First-principles data

Ga5IrNb [P4/mmm], at p = 5 GPa by DFT-LDA => average volume per atom 15.4 A^3/atom
Pb5STe4 [R-3m], +2.25% (11-20) biaxial strain, out-of-plane dimension fixed by PET-OMat-S (machine-learned potential) => strain energy E_s 9.139 meV atom⁻¹, half-trace of the in-plane stress tensor (compression negative) 1.825 GPa
AgPd3Sc2 [P4mm], -1% isotropic strain within the (001) plane by MACE-MPA-0 (machine-learned potential) => strain energy E_s 1.470 meV atom⁻¹, half-trace of the in-plane stress tensor (compression negative) -1.335 GPa
O2Sc2Se [Immm] by LAK (remark: doubtful: it includes the strain energy of another functional's geometry) => E_form -3.24 eV atom⁻¹